Formula & Symmetry & Case & Method & Remark & Result & observed \\
\hline
rock-salt CaSe & Fm-3m & - & HSE06@PBE & - & calculated band gap 3.18 eV & band gap 3.85 eV (NaCl structure, 2 K, indirect, X-Gamma) \\
rhombohedral RbGeI3 & - & -3% biaxial strain in the (10-10) plane & HSEsol & - & calculated band gap 0.24 eV & - \\
FeCoPdRh & Pmmm & - & PET-OMat-S (machine-learned potential) & - & shear modulus (Hill average) 80.79 GPa; Young's modulus (Hill average) 205.1 GPa; Poisson's ratio (Hill average) 0.269; longitudinal speed of sound in a polycrystal 5.027 km/s; transverse speed of sound in a polycrystal 2.825 km/s; elastic Debye temperature 395.1 K & - \\
Ba2TiSnO6 & Fm-3m, no. 225 & +2.4% biaxial strain in the (001) plane, other dimensions held & PET-OMat-S (machine-learned potential) & - & lowest optical phonon at the zone centre (negative if imaginary) 105.2 cm⁻¹ & - \\
ScGa2BP4 & Pm, no. 6 & - & LDA & - & hole mass (harmonic mean over directions) 0.681 m_e & - \\
ordered W0.25Mo0.75Se0.5Te1.5 & Imm2, no. 44 & +1.5% shear strain between [001] and [100] & rVV10 & - & mean distance to the nearest neighbour 2.699 Å; shortest distance from W to its first shell of neighbours 2.752 Å; longest distance from W to its first shell of neighbours 2.763 Å & - \\
SnSi5C6 & P3m1, no. 156 & -3% uniaxial strain along [1-100] & PBEsol & - & volume 11.0 Å³/atom & - \\
zinc-blende AlAs & F-43m & +1.6% biaxial strain in the (110) plane & GW (G0W0@PBEsol) & - & calculated smallest direct gap 2.576 eV & unstrained AlAs (F-43m): smallest direct gap 3.0 eV (approximate) \\
L12 Pd3Au & - & - & PBE & - & volume 15.9 Å³/atom & - \\
FeNiB2 & Amm2, no. 38 & - & PBEsol & - & net magnetic moment 0.23 μB/atom & - \\
Ce2YScO6 & P3m1, no. 156 & at 2 GPa & PBEsol & - & net magnetic moment 0.20 μB/atom & - \\
Sr2ScNbO6 & Pmm2, no. 25 & on the lattice of Ba2ScNbO6 & PBE & - & calculated band gap 1.77 eV & - \\
TaMoSe2Te2 & P3m1, no. 156 & -1.2% biaxial strain in the (0001) plane & LDA & - & volume 22.0 Å³/atom & - \\
ScBiFe2O6 & R3, no. 146 & spins ferromagnetic & LDA & doubtful & density of states within about 0.2 eV of the Fermi level 0.550 states/eV per atom; spin polarisation near the Fermi level -78.42 % & - \\
MnSiO4 & Cmmm, no. 65 & - & PBE & - & longest distance from Mn to its first shell of neighbours 1.940 Å & - \\
Co2Pd & P-3m1, no. 164 & -1.5% biaxial strain in the (0001) plane & MACE-MPA-0 (machine-learned potential) & - & volume 12.4 Å³/atom & - \\